DFT results

When Ge$_3$Si in P3m1, no. 156 (-0.75% (0001) biaxial strain) is calculated with PBEsol, the lattice parameter a is 3.936 Å, the c-axis length is 13.05 Å, the calculated density is 4.667 g/cm3, the nearest-neighbor distance averaged over all atoms is 2.415 Å, the minimum first-shell distance around Ge is 2.403 Å and the maximum first-shell Ge–neighbour separation r$_{max}$ is 2.467 Å. Experiment gives NaFe4Sb12 (Im-3) a = 9.177 Å (filled skutterudite). When NaFe4Sb12 in Im-3 is calculated with PBE, the lattice parameter a is 9.204 Å. We ran PBEsol on intermetallic ScTaV$_2$Re$_2$ in Imm2, no. 44 and found that its lattice parameter a is 5.087 Å, its unit-cell parameter b is 5.153 Å, its c-axis length is 7.211 Å, its calculated density is 12.30 g/cm3, its nearest-neighbor distance averaged over all atoms is 2.691 Å and its minimum first-shell distance around Sc is 2.989 Å. We ran rVV10 on osmium iridium selenide (OsIrSe$_4$) in P2/m, no. 10 (under an applied pressure of 3 GPa) and found that its lattice parameter a is 5.170 Å, its unit-cell parameter b is 3.658 Å, its c-axis length is 6.438 Å, its calculated density is 9.524 g/cm3, its nearest-neighbor distance averaged over all atoms is 2.519 Å and its minimum first-shell distance around Os is 2.512 Å. As measured, CaMoO3 (perovskite type, Pnma) at ambient pressure has a density of 5.171 g/cm³ (X-ray cell volume). When cubic CaMoO$_3$ (under an applied pressure of 6 GPa) is calculated with PBE, the lattice parameter a is 3.917 Å, the calculated density is 5.083 g/cm3, the nearest-neighbor distance averaged over all atoms is 2.121 Å, the minimum first-shell distance around Mo is 1.959 Å, the maximum first-shell Mo–neighbour separation r$_{max}$ is 1.959 Å and the volumetric strain is -2.947 %. Measurements on ZrOS (cubic, P213) find a density of 4.87 g/cm³. We ran PBEsol on tetragonal ZrOS and found that its lattice parameter a is 3.569 Å, its c-axis length is 6.329 Å, its calculated density is 5.737 g/cm3, its nearest-neighbor distance averaged over all atoms is 2.357 Å, its minimum first-shell distance around O is 2.176 Å and its maximum first-shell O–neighbour separation r$_{max}$ is 2.176 Å. We ran PBE on Zr4Cr3Mn5 in P63/mmc and found that its lattice parameter a is 5.041 Å and its c-axis length is 16.07 Å. We ran r2SCAN on barium titanium fluoride (BaTiF$_6$) in P2/m, no. 10 and found that its lattice parameter a is 4.561 Å, its unit-cell parameter b is 3.594 Å, its c-axis length is 7.402 Å, its calculated density is 4.097 g/cm3, its nearest-neighbor distance averaged over all atoms is 2.085 Å and its β (conventional cell) is 92.13 deg. We ran PBEsol on hafnium zirconium oxide (HfZr$_2$O$_6$) in I4/mmm, no. 139 and found that its lattice parameter a is 3.572 Å, its c-axis length is 15.15 Å, its calculated density is 7.849 g/cm3 and its nearest-neighbor distance averaged over all atoms is 2.184 Å. When ZnSnO3 in R32 (at 2.5 GPa) is calculated with PBEsol, the lattice parameter a is 5.256 Å, the c-axis length is 14.13 Å, the calculated density is 6.837 g/cm3, the nearest-neighbor distance averaged over all atoms is 2.024 Å, the minimum first-shell distance around O is 2.014 Å and the maximum first-shell O–neighbour separation r$_{max}$ is 2.256 Å. When scandium indium nitride (Sc$_5$InN$_6$) in P2/m, no. 10 (+1.6% (001) biaxial strain) is calculated with PBEsol, the lattice parameter a is 5.596 Å, the unit-cell parameter b is 3.237 Å, the c-axis length is 7.719 Å, the calculated density is 5.031 g/cm3, the nearest-neighbor distance averaged over all atoms is 2.241 Å and the minimum first-shell distance around N is 2.206 Å. When Au$_3$TaS$_2$Te$_2$ in Cmm2, no. 35 is calculated with r2SCAN, the lattice parameter a is 8.382 Å, the unit-cell parameter b is 8.917 Å, the c-axis length is 6.073 Å, the calculated density is 7.984 g/cm3, the nearest-neighbor distance averaged over all atoms is 2.493 Å and the minimum first-shell distance around Te is 2.680 Å.